r2SCAN+rVV10 run on amorphous SiO2 with a surface OH density of 4.1 nm⁻², etch step (*O)3SiCl + HCl(g) → (*O)2SiCl2 + *OH (HCl breaking the Si-O back bond), at the Si that starts bonded to O at 1.61, O at 1.62, O at 1.64 and Cl at 2.04 Å, whose 1.64 Å bond breaks, 1.45 nm² cell (remark: one patch of a glass that a learned potential made; one site of one small amorphous model; the reference surface relaxed to a lower form; the surface is metastable, as it has a lower form) finished: calculated thin-slab energy gap before the reaction step, taking surface states into account = 6.30 eV, calculated thin-slab energy gap at the reaction saddle point, taking surface states into account = 5.45 eV, calculated E_g of the thin slab with adsorbed products, surface states included = 6.39 eV
HSE06-D3(BJ)//r2SCAN+rVV10 run on Ge(111), with one F on each top Ge atom, etch step (*Ge)2GeF2 + HF(g) → (*Ge)GeF3 + *GeH (HF breaking the Ge-Ge back bond; once the site has reacted with 1 F2), 1.25 nm² cell (remark: an adsorbed atom starts beneath the surface; its k-points omit Γ, so the gap may be too wide) finished: calculated thin-slab energy gap before the reaction step, taking surface states into account = 1.84 eV, energy of the highest occupied state of the initial slab, referenced to vacuum = -7.87 eV, energy of the lowest unoccupied state of the initial slab, referenced to vacuum = -6.03 eV
HSE06-D3(BJ)//r2SCAN+rVV10 run on β-Si3N4(0001) with 6.0 NH2 and 6.0 NH per nm², etch step (*N)2(*NH)SiH + HF(g) → (*N)2(*NH)SiF + H2(g) (HF replacing H), 1.50 nm² cell finished: calculated thin-slab energy gap before the reaction step, taking surface states into account = 4.24 eV, energy of the highest occupied state of the initial slab, referenced to vacuum = -4.95 eV, energy of the lowest unoccupied state of the initial slab, referenced to vacuum = -0.71 eV, calculated thin-slab energy gap at the reaction saddle point, taking surface states into account = 4.39 eV, calculated band gap E_g of the thin slab after reaction (surface states included, any gas-phase product removed) = 4.31 eV, highest occupied eigenvalue of the reacted slab, referenced to the vacuum level, with no gas-phase products present = -5.04 eV
HSE06-D3(BJ)//r2SCAN+rVV10 run on Si(110), with one H on each top Si atom, etch step (*Si)(*SiH)2SiH + HCl(g) → (*Si)(*SiH)2SiCl + H2(g) (HCl replacing H), 1.25 nm² cell (remark: its k-points omit Γ, so the gap may be too wide) finished: calculated thin-slab energy gap before the reaction step, taking surface states into account = 2.51 eV, energy of the highest occupied state of the initial slab, referenced to vacuum = -5.54 eV, energy of the lowest unoccupied state of the initial slab, referenced to vacuum = -3.03 eV, calculated thin-slab energy gap at the reaction saddle point, taking surface states into account = 2.42 eV, calculated band gap E_g of the thin slab after reaction (surface states included, any gas-phase product removed) = 2.52 eV, highest occupied eigenvalue of the reacted slab, referenced to the vacuum level, with no gas-phase products present = -5.71 eV
HSE06-D3(BJ)//r2SCAN+rVV10 run on Cl/Si(001)-(2×1) surface, reaction BH3(g) + Cl* → BH2* + HCl(g) (exchange with a surface group; the two bonds swap partners) at a surface Ge atom next to Si, 2.36 nm² cell (remark: its k-points omit Γ, so the gap may be too wide) finished: calculated E_LUMO − E_HOMO of the thin slab before the step (surface states counted) = 2.29 eV, energy of the slab's highest occupied state with respect to vacuum prior to reaction = -6.72 eV, E_LUMO of the slab vs. vacuum (before the step) = -4.43 eV, calculated E_LUMO − E_HOMO of the thin slab in the TS configuration (surface states counted) = 2.27 eV, calculated thin-slab E_g including surface states after reaction and desorption of any gaseous byproduct = 2.29 eV, E_HOMO (slab, vs. vacuum, after reaction, any gas product removed) = -6.63 eV